Compound	System	Theory	Remark	Result
beta-silicon nitride	Ge substituting for Si neighboring B substituting for Si (Ge_Si–B_Si), charge 0, spin 1/2, about Cs symmetry, nucleus: B with 4 N at 1.58 to 1.69 Å, part of the defect, 1.69 Å from the atom with the most spin	HSE06	in a test radical the isotropic part was over 25% off the all-electron value	¹¹B Fermi contact term A_iso -14.8 MHz; dipolar hyperfine coupling T of ¹¹B (A∥ = a_iso + 2T) 1.80 MHz
Ga2O3 (amorphous)	Ga atom (bonded to 5 O; 3.19 Å from the defect) at an O vacancy (charge 0; the missing O was bonded to 3 Ga; nearest metals Ga at 1.4 Å, Ga at 1.5 Å, Ga at 2.8 Å, Ga at 3.2 Å and Ga at 3.3 Å)	r2SCAN	not checked against measurements; a learned potential made the glass; with the core hole its sign may differ	initial-state ΔBE(Ga 1s) vs. the Ga mean in the defect-free film 0.38 eV; initial-state contribution to the Ga 1s binding energy shift, referenced to the same atom with no defect present 0.36 eV
polar orthorhombic (Pca21) HfO2 with Sc on 6.25% of the cation sites and compensating vacancies on 1.56% of the O sites	(111) film at +1% biaxial strain, one quasi-random Hf30Sc2O63 cell, uniform polarization reversal through the tetragonal structure	HSE06 on r2SCAN+rVV10 geometries	not checked against measurements; the tetragonal structure is distorted	barrier height for polarization switching 61.2 meV per formula unit
bilayer of ZrSSe (S-Zr-Se from the bottom) in AbC BaC stacking	sites lettered from the bottom, anions in capitals	rev-vdW-DF2	not checked against measurements	valence band edge referenced to the upper vacuum level -6.011 eV; CB edge position vs. top vacuum level -5.452 eV